DFT results

Compound & Case & Method & Remark & Φ [eV] & Modification-induced work function change, ΔΦ [eV] \\
\hline
Ru(10-10) + 4.4 O/nm² (adsorbed on the bare surface) & cell area 0.92 nm² & rev-vdW-DF2//r2SCAN+rVV10 & r2SCAN+rVV10 missed its lab check on level shifts; r2SCAN+rVV10's magnetism here may be an artefact & 5.56 & 0.55 \\